Simulation summary

Within PBEsol on HSE06 geometries, a chromium dopant on a titanium site in anatase O2Ti (I41/amd) (charge 0, spin 1, about C2v symmetry, nucleus: Cr with 6 O at 1.77 to 2.06 Å, part of the defect and with the most spin) (remark: transition-metal guests' couplings missed their lab check; the orbital term is left out, and may be large) is found to have an isotropic ⁵³Cr hyperfine coupling a of 26.9 MHz and an axial ⁵³Cr hyperfine coupling b (A∥ = a + 2b) of -12.0 MHz.
Cr on Hf's site in HfZrO4 (Pc) (polar orthorhombic phase, Hf and Zr in alternate (001) planes, charge -1, spin 3/2, about C1 symmetry, nucleus: Cr with 6 O at 1.94 to 2.21 Å, part of the defect and with the most spin) was studied in DD-PBE0 on HSE06 geometries (remark: transition-metal guests' couplings missed their lab check; the orbital term is left out, and may be large), where its isotropic ⁵³Cr hyperfine coupling a equals 30.8 MHz and its axial ⁵³Cr hyperfine coupling b (A∥ = a + 2b) equals 1.62 MHz.
A chromium dopant on a silicon site in zinc-blende GeSi (an ordered alloy, charge 0, spin 1, about Td symmetry, nucleus: Cr with 4 Ge at 2.48 Å, part of the defect and with the most spin) was studied in r²SCAN on HSE06 geometries (remark: transition-metal guests' couplings missed their lab check; may be spin-contaminated; the orbital term is left out, and may be large; in a test radical the isotropic part was over 25% off the all-electron value), where its isotropic ⁵³Cr hyperfine coupling a equals -8.63 MHz and its axial ⁵³Cr hyperfine coupling b (A∥ = a + 2b) equals 0.00 MHz.